First-principles data

r2SCAN run on hafnium molybdenum germanide (Hf2Mo3Ge4) [P21/c] finished: shortest distance between two atoms = 2.503 Å
r2SCAN run on lithium copper silicide (LiCu2Si) [Fm-3m], Fe replacing Cu, 1 in 16 (remark: doubtful) finished: net spin moment of the cell = 2.59 μB
optPBE-vdW run on Mn3Co2 [C2/c], (001) surface, 8.7 Å film (remark: doubtful) finished: density of states within about 0.2 eV of the Fermi level = 1.371 states/eV per atom, spin polarisation near the Fermi level = -4.91 %, largest spin moment on one atom = 3.204 μB
rMS-RPBEl run on Ca2CoTeO6 [P21/c], (010) surface, 8.4 Å film finished: largest spin moment on one atom = 2.838 μB